Calculated properties

r²SCAN gives hydrogen interstitial defect in amorphous In-Ga-Zn oxide of metal composition In:Ga:Zn = 10:1:1 (charge +1, hydroxyl O bonded to In at 2.25, 2.27 and 2.28 Å, next O at 1.89 Å from H) (remark: a learned potential made the glass; this method's wavenumbers just missed their lab check) a harmonic ν(O-H) of 3392 1/cm, an O-H bond length of 0.983 Å and a Bader charge of the hydrogen atom of 0.62 e. r²SCAN predicts that interstitial hydrogen in amorphous gallium zinc oxide (Ga:Zn = 1:5) (charge +1, hydroxyl O bonded to Ga at 1.93 Å and Zn at 2.13 and 2.19 Å, next O at 1.83 Å from H) (remark: a learned potential made the glass; this method's wavenumbers just missed their lab check) has a harmonic ν(O-H) of 3216 1/cm, an O-H bond length of 0.993 Å and a Bader charge of the hydrogen atom of 0.62 e. r²SCAN predicts that interstitial hydrogen in amorphous indium zinc oxide (In:Zn = 1:3) (charge state -1, OH group bound to Zn (1.96 Å) and In (2.13 Å) through O, H···O distance to the next O 2.13 Å) (remark: a learned potential made the glass; this method's wavenumbers just missed their lab check) has a harmonic ν(O-H) of 3698 1/cm, an O-H bond length of 0.966 Å and a Bader charge of the hydrogen atom of 0.56 e. r²SCAN predicts that hydrogen interstitial defect in amorphous In-Ga-Zn oxide of metal composition In:Ga:Zn = 5:1:3 (charge +1, hydroxyl O bonded to Zn at 2.03 Å and In at 2.36 and 2.39 Å, next O at 2.27 Å from H) (remark: a learned potential made the glass; this method's wavenumbers just missed their lab check) has a harmonic ν(O-H) of 3705 1/cm, an O-H bond length of 0.969 Å and a Bader charge of the hydrogen atom of 0.57 e. r²SCAN gives interstitial H in amorphous In-Ga-Zn oxide (In:Ga:Zn = 2:1:2) (charge -1, as a hydroxyl whose O is bonded to Zn at 1.90 Å, In at 2.10 Å, with the next O 1.46 Å from H) (remark: a learned potential made the glass; this method's wavenumbers just missed their lab check) a harmonic ν(O-H) of 2735 1/cm, an O-H bond length of 1.011 Å and a Bader charge of the hydrogen atom of 0.63 e. r²SCAN gives interstitial H in amorphous InGaZnO4 (charge +1, as a hydroxyl whose O is bonded to Ga at 2.01 Å, Zn at 2.01 Å, Zn at 2.10 Å, with the next O 2.33 Å from H) (remark: a learned potential made the glass; this method's wavenumbers just missed their lab check) a harmonic ν(O-H) of 3650 1/cm, an O-H bond length of 0.971 Å and a Bader charge of the hydrogen atom of 0.59 e. r²SCAN gives interstitial hydrogen in amorphous indium zinc oxide (In:Zn = 2:1) (q = +1, O–H group with O–In = 2.13, 2.16 Å and H···O = 1.73 Å to the next O) (remark: a learned potential made the glass; this method's wavenumbers just missed their lab check) a harmonic ν(O-H) of 3191 1/cm, an O-H bond length of 0.992 Å and a Bader charge of the hydrogen atom of 0.62 e. r²SCAN predicts that hydrogen interstitial defect in amorphous In-Ga-Zn oxide of metal composition In:Ga:Zn = 1:4:1 (charge -1, hydroxyl O bonded to Ga at 2.08 Å and In at 2.11 and 2.46 Å, next O at 2.32 Å from H) (remark: a learned potential made the glass; this method's wavenumbers just missed their lab check) has a harmonic ν(O-H) of 3677 1/cm, an O-H bond length of 0.969 Å and a Bader charge of the hydrogen atom of 0.56 e. r²SCAN predicts that interstitial hydrogen in amorphous gallium zinc oxide (Ga:Zn = 1:1) (charge state -1, OH group bound to Ga (1.97 Å) and Zn (2.04 Å) through O, H···O distance to the next O 1.91 Å) (remark: a learned potential made the glass; this method's wavenumbers just missed their lab check) has a harmonic ν(O-H) of 3542 1/cm, an O-H bond length of 0.974 Å and a Bader charge of the hydrogen atom of 0.59 e. r²SCAN predicts that hydrogen interstitial defect in amorphous In-Ga-Zn oxide of metal composition In:Ga:Zn = 1:3:6 (charge state +1, OH group bound to Ga (1.86 Å) and Zn (1.93 Å) through O, H···O distance to the next O 1.44 Å) (remark: a learned potential made the glass; this method's wavenumbers just missed their lab check) has a harmonic ν(O-H) of 2582 1/cm, an O-H bond length of 1.023 Å and a Bader charge of the hydrogen atom of 0.64 e. r²SCAN predicts that hydrogen interstitial defect in amorphous In-Ga-Zn oxide of metal composition In:Ga:Zn = 2:1:1 (charge +1, hydroxyl O bonded to In at 2.10, 2.17 and 2.27 Å, next O at 1.78 Å from H) (remark: a learned potential made the glass; this method's wavenumbers just missed their lab check) has a harmonic ν(O-H) of 3107 1/cm, an O-H bond length of 0.997 Å and a Bader charge of the hydrogen atom of 0.61 e. r²SCAN gives interstitial hydrogen in amorphous indium gallium oxide (In:Ga = 1:2) (charge +1, hydroxyl O bonded to Ga at 1.90 and 2.15 Å and In at 2.59 Å, next O at 1.7 Å from H) (remark: a learned potential made the glass; this method's wavenumbers just missed their lab check) a harmonic ν(O-H) of 3292 1/cm, an O-H bond length of 0.986 Å and a Bader charge of the hydrogen atom of 0.62 e. r²SCAN predicts that hydrogen interstitial defect in amorphous In-Ga-Zn oxide of metal composition In:Ga:Zn = 4:2:3 (charge state -1, OH group bound to Ga (1.95 Å) and Zn (2.08 Å) through O, H···O distance to the next O 1.83 Å) (remark: a learned potential made the glass; this method's wavenumbers just missed their lab check) has a harmonic ν(O-H) of 3360 1/cm, an O-H bond length of 0.983 Å and a Bader charge of the hydrogen atom of 0.60 e. r²SCAN predicts that interstitial hydrogen in amorphous indium silicon oxide (In:Si = 5:1) (charge +1, hydroxyl O bonded to In at 2.29, 2.29 and 2.36 Å, next O at 1.89 Å from H) (remark: a learned potential made the glass; this method's wavenumbers just missed their lab check) has a harmonic ν(O-H) of 3329 1/cm, an O-H bond length of 0.985 Å and a Bader charge of the hydrogen atom of 0.60 e. r²SCAN predicts that hydrogen interstitial defect in amorphous In-Ga-Zn oxide of metal composition In:Ga:Zn = 5:1:6 (charge +1, hydroxyl O bonded to Zn at 1.96 and 1.99 Å and In at 2.18 Å, next O at 1.58 Å from H) (remark: a learned potential made the glass; this method's wavenumbers just missed their lab check) has a harmonic ν(O-H) of 2868 1/cm, an O-H bond length of 1.008 Å and a Bader charge of the hydrogen atom of 0.63 e. r²SCAN gives interstitial hydrogen in amorphous indium gallium oxide (In:Ga = 1:1) (charge +1, hydroxyl O bonded to Ga at 1.88 and 2.12 Å and In at 2.39 Å, next O at 1.64 Å from H) (remark: a learned potential made the glass; this method's wavenumbers just missed their lab check) a harmonic ν(O-H) of 3034 1/cm, an O-H bond length of 0.999 Å and a Bader charge of the hydrogen atom of 0.62 e. r²SCAN predicts that hydrogen interstitial defect in amorphous In-Ga-Zn oxide of metal composition In:Ga:Zn = 1:1:4 (defect charge +1, OH group bound through O to two Zn (1.99, 2.25 Å) and one Ga (2.01 Å), next-nearest O at 1.84 Å from H) (remark: a learned potential made the glass; this method's wavenumbers just missed their lab check) has a harmonic ν(O-H) of 3231 1/cm, an O-H bond length of 0.992 Å and a Bader charge of the hydrogen atom of 0.61 e. r²SCAN gives interstitial hydrogen in amorphous indium gallium oxide (In:Ga = 2:1) (charge +1, hydroxyl O bonded to In at 2.17, 2.20 and 2.44 Å, next O at 1.54 Å from H) (remark: a learned potential made the glass; this method's wavenumbers just missed their lab check) a harmonic ν(O-H) of 2653 1/cm, an O-H bond length of 1.020 Å and a Bader charge of the hydrogen atom of 0.63 e.